DFT results

Calculations on the vacancy-Sn pair (VGa–SnGa) in cubic gallium(III) arsenide (charge -1, spin 1/2, about C1 symmetry, nucleus: As with 3 Ga at 2.42 to 2.45 Å, 3.65 Å from the atom with the most spin) with r²SCAN on HSE06 geometries (remark: probably depends on the cell's size; sensitive to the k-mesh; the isotropic part lacks core polarization; in a test radical the isotropic part was over 25% off the all-electron value) yield an isotropic hyperfine coupling to arsenic-75 of 120 MHz and a ⁷⁵As anisotropic hyperfine constant b (A∥ = a + 2b) of 18.9 MHz.
Calculations on the first-order saddle point on the gas-phase protolysis pathway from SiCl(CH3)3 + HI to SiClI(CH3)2 + CH4 (singlet path) with ωB97X-D3(BJ) yield a bond-breaking Si···C distance of 2.13 Å, a MBO of the breaking Si–C bond of 0.61, a bond-breaking H···I distance of 2.15 Å, a MBO of the breaking H–I bond of 0.37, a d(Si–I) of the forming bond of 3.13 Å and a MBO of the forming Si–I bond of 0.32.
Calculations on an O atom (bonded to 1 In, 1 Ga and 1 Zn; 2.84 Å from the defect) at an O vacancy holding one H (charge -1; as H on metal; the missing O was bonded to 2 In, 1 Ga and 1 Zn; nearest metals Ga at 2.1 Å, In at 2.2 Å, Zn at 2.2 Å, In at 2.4 Å and Zn at 3.2 Å) in amorphous In-Ga-Zn oxide (In:Ga:Zn = 1:3:2) with r²SCAN (remark: not checked against measurements; a learned potential made the glass; it may ionize in a larger cell; metals trap two of the electrons, and in HSE06 such forms are almost never as stable as charge +1; without the cell's charged background, about 0.2 eV higher per unit of positive charge; with the core hole its sign may differ) yield an O 1s XPS binding energy shift (initial-state approximation) referenced to the mean of all O sites in the defect-free film of -0.38 eV and an initial-state O 1s core-level binding energy shift relative to the same atom in the defect-free structure of -0.04 eV.
With r²SCAN on HSE06 geometries, we obtain for the H-Sr pair (H_i–Sr_Hf) in HZO [Pc, no. 7] (polar orthorhombic phase, Hf and Zr in alternate (001) planes, charge 0, spin 1/2, about C1 symmetry, nucleus: O with 1 O at 2.08 Å, 1 Hf at 2.09 Å, 1 Zr at 2.10 Å and 1 Sr at 2.32 Å, with the most spin) (remark: this charge is never the stable one; in a test radical the isotropic part was over 25% off the all-electron value) an isotropic ¹⁷O hyperfine constant A_iso of -86.4 MHz and an axial component of the ¹⁷O hyperfine tensor, (A∥ − A_iso)/2 of -91.2 MHz.
With HSE, we obtain for the Cu-C pair (Cu_i–C_O) in low quartz (silicon dioxide) (net spin 1 μB at charge -2 and 0 μB at charge -3, in a metastable form at charge -3) (remark: one charge is never the lowest (negative U); an unsure charge correction; such values missed their lab check) a Franck–Condon relaxation energy in charge state -2 after a vertical transition from charge state -3 of 1.56 eV, a Huang–Rhys factor on the q = -2 potential energy surface, starting from the q = -3 structure of 70, an effective vibrational quantum ħΩ at charge -2 along the generalized coordinate Q between charge states -2 and -3 of 18 meV, a Franck–Condon relaxation energy in charge state -3 after a vertical transition from charge state -2 of 1.83 eV, a Huang–Rhys factor on the q = -3 potential energy surface, starting from the q = -2 structure of 66 and an effective vibrational quantum ħΩ at charge -3 along the generalized coordinate Q between charge states -2 and -3 of 24 meV.
With HSE06 on r²SCAN geometries, we obtain for an In atom (bonded to 6 O at 2.03 to 2.48 Å) in a-In-Zn-O (cation ratio In:Zn = 5:1) (defect-free, quenched sample 5) (remark: such values missed their lab check, which had only other elements; a learned potential made the glass) a ¹¹⁵In quadrupolar coupling constant C_Q of -349 MHz.
Calculations on a Ga atom (bonded to 4 O; 3.33 Å from the defect) at interstitial H (charge -1; as a hydroxyl; nearest metals Ga at 2.5 Å, Zn at 2.5 Å, Ga at 2.5 Å, Ga at 2.7 Å and Ga at 2.8 Å) in a-Ga-Zn-O (cation ratio Ga:Zn = 2:1) with LAK on r²SCAN geometries (remark: such values missed their lab check; a learned potential made the glass; metals trap two of the electrons) yield a NQCC C_Q for Ga-71 of -7.4 MHz.
Calculations on an O atom (in C5H7O2; bonded to C, and to Y of the surface) of reacted acetylacetone (enol) (split into C5H7O2 (on Y) and H (on O)) on bare bixbyite Y2O3(111) (coverage 0.52 per nm²) with PBEsol ΔSCF on r²SCAN+rVV10 geometries (remark: not checked against measurements; other products may be lower) yield an O 1s XPS chemical shift from O bound to C in gas-phase acetylacetone (Hacac) of -0.71 eV.
With HISS, we obtain for a complex of the vanadium interstitial and an Au substitutional in diamond cubic silicon (net spin 2 μB at charge +2 and 1 μB at charge +1) (remark: may be a broken-symmetry spin state; such values missed their lab check) a PL band width W(0 K) for electron capture by the +2 state of 0.12 eV.
Calculations on an O atom (bonded to 3 In; to 4 In without the defect; 2.56 Å from the defect) at an O vacancy holding two H (charge 0; as two H on metals; the missing O was bonded to 1 In and 2 Ga; nearest metals In at 1.9 Å, Ga at 2.0 Å, Ga at 2.5 Å, Ga at 3.2 Å and Ga at 3.6 Å) in amorphous multicomponent oxide with In, Ga and Zn cations in a mole ratio of 2:3:1 with HSE06 on r²SCAN geometries (remark: such values missed their lab check; a learned potential made the glass; includes a lasting rearrangement of the glass) yield a ¹⁷O quadrupole coupling C_Q (eQV_zz/h) of 2.88 MHz.
Calculations on a Cr atom occupying a Si lattice site (CrSi) in sinoite (disilicon dinitride oxide) (charge -2, spin 2, about C1 symmetry, nucleus: Si with 1 O at 1.63 Å and 3 N at 1.64 to 1.74 Å, 3.04 Å from the atom with the most spin) with HSE (remark: the isotropic part lacks core polarization) yield a smallest-magnitude principal value of the ²⁹Si hyperfine tensor of -7.39 MHz, an intermediate-magnitude principal value of the ²⁹Si hyperfine tensor of -7.95 MHz and a largest-magnitude principal value of the ²⁹Si hyperfine tensor of -9.51 MHz.
With rev-vdW-DF2 with HSE06 band edges, we obtain for a Gd atom occupying a Mg lattice site (GdMg) in normal spinel magnesium aluminum oxide (with the pure elements as reservoirs) (remark: the guest's 4f shell is frozen; not checked against measurements) a defect formation energy at mid-gap of 0.28 eV and a most stable charge state with the Fermi level at midgap of 1 e.
Calculations on an O atom (bonded to 3 In; 2.69 Å from the defect) at an O vacancy holding two H (charge +2; as one H on metal and a hydroxyl; the missing O was bonded to 4 In; nearest metals In at 1.9 Å, In at 2.4 Å, In at 2.5 Å, In at 2.9 Å and Zn at 3.5 Å) in a-In-Zn-O (cation ratio In:Zn = 2:1) with r²SCAN (remark: not checked against measurements; a learned potential made the glass; without the cell's charged background, about 0.2 eV higher per unit of positive charge; with the core hole its sign may differ) yield an O 1s XPS binding energy shift (initial-state approximation) referenced to the mean of all O sites in the defect-free film of 0.04 eV and an initial-state O 1s core-level binding energy shift relative to the same atom in the defect-free structure of 0.32 eV.
With HSE06 ΔSCF on r²SCAN geometries, we obtain for a Ga atom (neighbours O at 1.86, 1.90 and 1.90 Å; H at 1.54 Å; nearest metal Ga at 3.16 Å; 1.54 Å from the defect) at an O vacancy with one H 2.3 Å away (charge -1; as H on metal; the missing O was bonded to 1 In and 2 Ga; the metals nearest to the vacant site are Ga at 1.5 Å, Zn at 1.6 Å, Zn at 2.3 Å, Ga at 2.5 Å and Ga at 3.0 Å) in non-crystalline InGaZnO4 (remark: not checked against measurements; a learned potential made the glass; metals trap two of the electrons, and in HSE06 such forms are almost never as stable as charge +1; without the cell's charged background, about 0.2 eV higher per unit of positive charge) a Ga 2p XPS binding energy shift vs. the mean over Ga atoms in the defect-free film of 0.14 eV.
With r²SCAN + Landauer transport, we obtain for Mn substituting for Si at the Σ3 (112)[1-10] symmetric tilt grain boundary in fluorite CoSi2 (2.89 solute atoms per nm²) (remark: this method missed its lab check on pure metals' clean boundaries; what a magnetic solute adds depends strongly on the functional; may not be converged) a ΔγGB (specific resistance change from the clean GB) of 0.31 fΩ m², an areal resistance of 2.02 fΩ m², an average probability of electron reflection of 62.1 % and a Landauer–Büttiker conductance per unit area of 0.3076 ×10¹⁵ S/m².
Calculations on Pca2₁ HfO2 with Sc on 6.25% and P on 6.25% of the cation sites (stress-free, one quasi-random Hf28Sc2P2O64 cell) with HSE (remark: not checked against measurements) yield a lattice parameter a of 5.299 Å, a cell parameter b of 5.016 Å and a c of 5.061 Å.
With rev-vdW-DF2, we obtain for an ordered monolayer of the thiol C12H10S (R-SH → RS* + ½ H2, R = biphenyl-4-yl) on bare RuAl(110) (3.19 molecules per nm², 2 per cell) (remark: not checked against measurements; r2SCAN+rVV10's magnetism here may be an artefact) a work function of the bare surface of 4.95 eV.
Calculations on a Si vacancy plus 2 H atoms near the interface of HfSiO4 on an Si(001) substrate (3.1 Å into the Si from interface 1, the upper (001) face of Si against HfSiO4) with HSE (remark: one site in one model; one charge is only metastable; this method missed its lab check) yield a (+2/+1) charge transition level above the Si VBM of -0.13 eV and a (-1/-2) charge transition level above the Si VBM of 1.48 eV.
Calculations on the B interstitial (B_i) in magnesium zinc oxide MgZnO2 [Pmc2_1, no. 26] (an ordered alloy, in the growth that favours it most, with chemical potentials relative to the elements of -2.01 eV for B) with r²SCAN with HSE06 band edges + a hydrogenic model with r²SCAN's band mass (remark: a lower state may be missing; the host itself is unstable; the chemical potentials are unsure; not checked against measurements) yield an energy of formation for net charge 0 with the electron chemical potential at the VBM of 5.15 eV.
Calculations on a surface Zr atom (bonded to 6 O, and to N of the adsorbate; 1.3 Å below the adsorbate-free surface's top heavy atom) beside intact adsorbed NMe3 on bare (-111) surface of monoclinic ZrO2 (coverage 0.75 per nm²) with r²SCAN ΔSCF on r²SCAN+rVV10 geometries (remark: its lab check passed, but had no case like this; less sure for a transition metal in a compound) yield a XPS chemical shift of Zr 3d5/2 from the substrate component of -0.01 eV, a Zr 3d5/2 initial-state shift vs. the substrate line of -0.02 eV and a Zr 3d5/2 XPS shift due to final-state effects, measured from the substrate's own peak of 0.01 eV.
With r²SCAN, we obtain for a Zn atom (with a share of the trapped electrons; neighbours O at 1.93, 1.95 and 2.47 Å; nearest metal Zn at 2.51 Å; 1.41 Å from the defect) at an O vacancy (charge 0; the missing O was bonded to 1 Ga and 3 Zn; nearest metals Zn at 1.4 Å, Zn at 1.8 Å, Zn at 1.8 Å, Ga at 3.2 Å and Zn at 3.2 Å) in a-Ga-Zn-O (cation ratio Ga:Zn = 1:2) (remark: such values missed their lab check; a learned potential made the glass; includes a lasting rearrangement of the glass) a ⁶⁷Zn C_Q of 38.1 MHz and a η (EFG) of 0.41.
With r²SCAN+rVV10, we obtain for the reaction Si-O + CH3OH → Si-OCH3 + H-O of one molecule with one Si-O bond in phosphosilicate glass (P/Si molar ratio 0.125, simulated as Si32P4O74) (at one 1.63 Å bond picked for a low transition state and for a low product, with the attacked Si bonded to 4 O, and the leaving O to 2 Si at an angle of 126° to the bond, at the transition state) (remark: the glass is a bond-switching model) a wavenumber of the imaginary mode with the remaining glass immobilised of 762 cm-1, a distance between the attacked Si and the leaving O of 2.00 Å, a d(Si–O) between the attacked atom and the O from the molecule of 1.75 Å, an interatomic distance between the reacting molecule's O and the migrating H of 1.18 Å and a leaving O–transferred H separation of 1.23 Å.
With HSE06 on r²SCAN geometries, we obtain for rhodium interstitial in amorphous La2Si2O7 (charge +2, Fermi level at mid-gap, mean over cells' lowest sites) (remark: not checked against measurements; a learned potential made the glass; the glass settled further in some cells) an insertion energy relative to an isolated Rh atom of -2.45 eV.
Calculations on gaseous As(OH)(OiPr)2⁺ (doublet, cation of: hydroxydiisopropoxyarsine) with ωB97X-D3(BJ) yield a lowest Hirshfeld spin population on one isopropoxo ligand of 0.19 and a highest Hirshfeld spin population on one isopropoxo ligand of 0.23.
Calculations on the gas-phase protolysis Ti(CH3)Cl3 + CH3CH(CH3)OH → Ti(CH3CH(CH3)O)Cl3 + CH4 with transition-state theory with Eckart tunneling on ωB97M-V//ωB97X-D3(BJ) (remark: this method missed its lab check on rates) yield a log10 of the high-pressure-limit rate constant (cm³ molecule⁻¹ s⁻¹) at 100 °C of -20.5, a log10 of the high-pressure-limit rate constant (cm³ molecule⁻¹ s⁻¹) at 200 °C of -19.7, a log10 of the high-pressure-limit rate constant (cm³ molecule⁻¹ s⁻¹) at 300 °C of -19.0 and a log10 of the high-pressure-limit rate constant (cm³ molecule⁻¹ s⁻¹) at 400 °C of -18.5.
Calculations on a Pd atom occupying a Ga lattice site (PdGa) in cubic gallium(III) phosphide (net spin 2 μB at charge -1 and 1 μB at charge -2) with HSE (remark: the spin is unsure) yield a configuration-coordinate difference ΔQ between the q = -1 and q = -2 equilibrium geometries of 2.37 amu^½ Å and a maximum displacement of any atom between the q = -1 and q = -2 geometries of 0.10 Å.
With HSE, we obtain for the W-Sn pair (WHf–SnHf) in monoclinic hafnia [P2_1/c, no. 14] (charge +1, spin 1/2, about C1 symmetry, nucleus: Hf with 7 O at 2.04 to 2.29 Å, 3.42 Å from the atom with the most spin) (remark: hardly checked against measurements for such a metal; the isotropic part lacks core polarization) a ¹⁷⁷Hf isotropic hyperfine parameter a_iso of 5.99 MHz and a ¹⁷⁷Hf anisotropic hyperfine parameter b (A∥ = a + 2b) of 0.58 MHz.
Calculations on BH adsorbed on Ir(100) with optB88-vdW//rev-vdW-DF2 (remark: the same calculation in rev-vdW-DF2 missed its lab check) yield a formation energy relative to BH3(g) and H2(g) of -2.47 eV.
With r²SCAN+rVV10, we obtain for a single P adatom on Ag(100) (remark: not checked against measurements) an adatom binding energy relative to the free atom (negative = bound) of -3.615 eV.
Calculations on a C atom (in C2H6N; bonded to 3 H and N; one of 2 alike) of reacted SiH(NMe2)3 (split into C4H13N2Si (on Ga and N) and C2H6N (on Ga)) on bare GaN(10-10) (coverage 1.01 per nm²) with r²SCAN on r²SCAN+rVV10 geometries (remark: other products may be lower) yield a net Bader charge of the carbon atom in the ground state of 0.34 e, a Bader atomic charge q(C) in the core-hole final state, hole charge counted of -0.77 e, a gain in QTAIM electron population of the adsorbate due to the core hole (exaggerates the charge transfer) of 0.18 and a full span of initial-state C 1s XPS shifts within the set of like atoms (highest − lowest) of 0.12 eV.
With RPBE, we obtain for Co(0001)-supported Zn2 cluster (lowest heaped or upright form) a shortest Zn-Zn internuclear distance in the cluster of 2.64 Å, a shortest interatomic distance to Co in the surface of 2.51 Å, a sum of the Bader charges of the cluster atoms of 0.24 e, a sum of the Hirshfeld spin moments of the cluster atoms of 0.0 μ_B and an E_adh (vs. isolated cluster at its as-adsorbed geometry, positive if bound) of 1.37 eV.
With HSE, we obtain for an Os atom occupying a Ti lattice site (OsTi) in rutile (titania) (charge 0, spin 1, about D2h symmetry, nucleus: Ti with 6 O at 1.91 to 2.00 Å, 3.59 Å from the atom with the most spin, mean of 4 alike) (remark: hardly checked against measurements for such a metal) a principal value of A(⁴⁷Ti) with the smallest magnitude of -0.10 MHz, a principal value of A(⁴⁷Ti) with the second-largest magnitude of -0.34 MHz, a ⁴⁷Ti principal hyperfine coupling constant (largest in magnitude) of -1.13 MHz and a core-polarization contribution to the ⁴⁷Ti isotropic hyperfine coupling of 0.48 MHz.